Calculated properties

Task: estimate the r2SCAN+rVV10 with HSE06 band edges result for a film of orthorhombic molybdenum trioxide (100) on cubic zinc thioaluminate (111).
Answer: VBM of MoO3 relative to ZnAl2S4 -2.96 eV and CBM of MoO3 relative to ZnAl2S4 -3.17 eV

Task: estimate the r2SCAN+rVV10 with HSE06 band edges result for a film of cubic lead selenide (110) on cubic gadolinium gallium garnet (110) (remark: 4f levels left out).
Answer: VBM of PbSe relative to Gd3Ga5O12 2.87 eV